DFT results

The Mössbauer hyperfine parameters of 189Os in Zr11Os4 in Fm-3m, cubic was studied in r2SCAN meta-GGA, where its average Mössbauer isomer shift with respect to the iridium-189 source equals -1.76 mm/s.